zircon (ZrSiO4) / r2SCAN / energy released on reaction with ice 0.00 eV per molecule / first-step gravimetric water uptake from ice, relative to the starting solid 0.00 %